tetragonal YC2 / LDA / near-Fermi-level density of states (DOS, window half-width ≈ 0.4 eV): 0.248 states/eV per atom